DFT results

Calculations on NaNO2 (Imm2) (wavelength: 800) with at 800 nm, r²SCAN carried to HSE06's gap by Miller's rule yield a largest phase-matched effective d at 800 nm of 1.31 pm/V, a phase-matched d²/n³ at 800 nm of 0.59 pm²/V², a powder-averaged d at 800 nm of 2.44 pm/V and a largest d for like polarisations at 800 nm of 4.03 pm/V.